Calculated properties

Within r2SCAN+SOC, the (100) surface of WRh2Cu (space group I4/mmm) (5.8 Å film) is found to have a workfunction of 4.9 eV.
Within HISS, Mg2SiO4 (space group Cmc21) is found to have a calculated maximum bandgap in the neighbourhood of the Fermi energy of 8.261 eV and a calculated HOMO-LUMO gap of 8.261 eV. When Mg2SiO4 (forsterite, Pnma) is measured, the band gap is 8.8 eV (298 K, approximate value).
Within HSE06+D3(BJ), Bi at the Nb position (site 2 of 2) in SnNb2MoS8 (space group P3m1) (1 out of 6) is found to have a maximum atom-resolved spin moment of 0.649 μ_B.
Within r²SCAN, the (101) surface of Ta3WMo2 (space group P4/mmm) (9.1 Å film) is found to have an E_surf of 3.4 J m-2.